Computed values

| Formula | Space group | Functional | Volume [Å³/atom] |
|---|---|---|---|
| CeAu6Si2 | P4/mmm | r2SCAN meta-GGA | 18.3 |
| monoclinic ScVMo4 | C2/m | PET-OMat-S (machine-learned potential) | 16.0 |
| monoclinic Co4Al2Si3Ge | Cm | PET-OMat-S (machine-learned potential) | 12.8 |
| Pd8Tl | I4/mmm | MACE-MPA-0 (machine-learned potential) | 16.2 |